Sb$_4$Te$_3$ (space group R$\bar{3}$m), substitutional bromine impurity at the tellurium site (3-fold site), on 1 of 12 sublattice sites | MS-PBEl | ΔE$_{sub}$ 0.3 eV
NbTa$_{10}$, film with its surfaces parallel to the (001) planes, ~7 Å thick ({510} of the parent cubic lattice), outermost Ta replaced by Ti | vdW-DF3-opt1 | density of electronic states g(E) within roughly 0.2 eV on either side of the Fermi level 1.301 states/eV per atom
Cd5SSe3Te (space group R3m), (11-20) surface, 8.6 Å film | HSE12s (remark: doubtful: it includes the strain energy of another functional's geometry) | surface energy per unit area 0.3 J m⁻²
AsGa$_3$InP$_3$ (space group Pm) | HSE06 | Debye temperature from elastic constants 377.6 K